First-principles data

crystal  symmetry  theory  result
Mg5O2Te3  #119  DFT-PBEsol  lowest optical phonon frequency at Γ (imaginary shown as negative) 13.58 cm-1; mean high-frequency relative permittivity 5.656; n∞ (orientational average) 2.378
TlRbHgTe  #216  DFT-HSE06  computed energy band gap 1.81 eV